Computed values

crystal  space group  system  method  remark  result
(10-10) hexagonal Nd(OH)<sub>3</sub> surface  -  -  r2SCAN meta-GGA  4f levels left out  ionization energy 5.93 eV
(010) AgZn<sub>2</sub>AlO<sub>4</sub> surface  Pmn2<sub>1</sub>  -  r2SCAN meta-GGA  -  surface energy 0.94 J/m²
MgIn<sub>2</sub>SnAs<sub>4</sub>  I-4  -  HSE06 hybrid DFT  -  calculated least direct gap 0.78 eV; calculated band gap with spin-orbit coupling 0.66 eV
ferroelastic K<sub>1.5</sub>Na<sub>0.5</sub>SeO<sub>4</sub>  -  -  r2SCAN meta-GGA  -  depth of the self-trapped hole's level 2.43 eV; hole self-trapping energy 1.00 eV
RbKTa2Te2O12  Imm2  neutral O vacancy  r2SCAN meta-GGA  -  change of the net moment by a vacancy 0.00 μB
CdSiAs<sub>2</sub>  Pna2<sub>1</sub>  -  r2SCAN meta-GGA  -  shear modulus 34 GPa; Young's modulus 88 GPa
CaFeO<sub>4</sub>  I4<sub>1</sub>/amd  -  r2SCAN meta-GGA  -  largest atomic moment 1.23 μB; magnetisation 0.00 T; lead of parallel spins over the best other order -24 meV per magnetic atom
Sc<sub>2</sub>VRe<sub>3</sub>  R-3m  -  r2SCAN meta-GGA  the magnetic order is undecided  largest atomic moment 0.21 μB; magnetisation 0.02 T; size of the spin polarisation at Fermi level 4 %; lead of parallel spins over the best other order 2 meV per magnetic atom